Simulation summary

When trigonal InSc2N3 (P-3m1) (+2% uniaxial strain along [0001]) is calculated with r2SCAN+D3(BJ), the harmonic average of the effective mass of holes over crystal directions is 0.423 m_e. When tetragonal Sn3CdO4 (P4mm) (on the lattice of MgSn3O4) is calculated with rev-vdW-DF2 (remark: doubtful: the gap is so narrow that the bands may be inverted), the electron effective mass m* is 0.85 m_e. When IrAuAg2 (Pmm2) is calculated with DFT (PBEsol), the enthalpy of formation is 0.3 eV/atom. We ran PET-MAD-S 1.6 (machine-learned potential) on β-tin nitride (+3% uniaxial strain along [0001]) and found that its volume is 17 Å3/atom. When Mg2SbBr (R-3m) is calculated with DFT (r2SCAN), the crystal density is 3.894 g cm⁻³, the nearest-neighbor distance averaged over all atoms is 2.909 angstrom, the lattice parameter a is 4.295 angstrom, the length of lattice vector c is 20.04 angstrom and the average of the 6 shortest interatomic distances from the Mg site is 3.002 angstrom. We ran rigid-ion Morse (force field) on protoenstatite (magnesium metasilicate) (+2.4% biaxial strain in the (001) plane, other dimensions held) and found that its total energy per atom referenced to zero strain is 7.237 meV per atom and its average in-plane normal stress (+ tensile, − compressive) is 3.990 GPa. When Mo3Ni2Si10 (I4/mmm) is calculated with PET-OMat-S (machine-learned potential), the GH is 96.77 GPa, the E_VRH is 242.2 GPa, the elastic stiffness coefficient c11 is 253.1 GPa, the elastic stiffness coefficient c12 is 117.4 GPa, the elastic stiffness coefficient c13 is 102.9 GPa and the elastic stiffness coefficient c33 is 310.0 GPa. We ran r2SCAN+D3(BJ) on monoclinic ordered WS1.25Se0.75 (Cm) (Cm order with 40% unlike pairs) and found that its volume is 19 Å3/atom. When monoclinic GaIn5N6 (Cm) is calculated with PET-OMAD-S (machine-learned potential), the volume is 15 Å3/atom. When monoclinic Bi4Te3SSe2 (Pm) (-3% uniaxial strain along [001]) is calculated with HSE06@PBE, the theoretical direct band gap is 0.931 eV. When hexagonal Zn3PAs (P-6m2) is calculated with DFT (PBEsol), the lattice parameter a is 3.984 angstrom, the length of lattice vector c is 7.092 angstrom, the crystal density is 5.145 g cm⁻³ and the nearest-neighbor distance averaged over all atoms is 2.374 angstrom. When monoclinic HfGeSiO6 (P2) is calculated with MACE-MPA-0 (machine-learned potential) (remark: without LO-TO splitting), the highest phonon wavenumber at q = 0 (without LO–TO splitting) is 997 cm^-1.